We ran rev-vdW-DF2 with spin-orbit coupling on an antiparallel bilayer of ZrSe2 in AbC AcB stacking (under a vertical pressure of 1 GPa, sites lettered from the bottom, anions in capitals) (remark: not checked against measurements) and found that its site-averaged interlayer electrostatic potential difference φ_upper − φ_lower is 82.1 mV. When a bilayer of α-In2Se3 (fourfold side up) on α-In2Se3 (fourfold side down) in AbBcA BaCcB stacking (under a vertical pressure of 0.5 GPa, sites lettered from the bottom, anions in capitals) is calculated with HSE06 on r2SCAN+rVV10 geometries (remark: not checked against measurements; a layer's own planes slip at some shifts, so it may keep its form only by symmetry), the site-averaged interlayer electrostatic potential difference φ_upper − φ_lower is 16.2 mV. When an untwisted (0°) InSe bilayer with AbbA BccB interlayer registry (under a vertical pressure of 8 GPa, sites lettered from the bottom, anions in capitals) is calculated with rev-vdW-DF2 with spin-orbit coupling (remark: not checked against measurements), the site-averaged interlayer electrostatic potential difference φ_upper − φ_lower is -1.0 mV. When an antiparallel bilayer of PtS2 in AbC AcB stacking (at +4% biaxial strain, sites lettered from the bottom, anions in capitals) is calculated with HSE06 on r2SCAN+rVV10 geometries (remark: not checked against measurements), the site-averaged interlayer electrostatic potential difference φ_upper − φ_lower is 92.1 mV.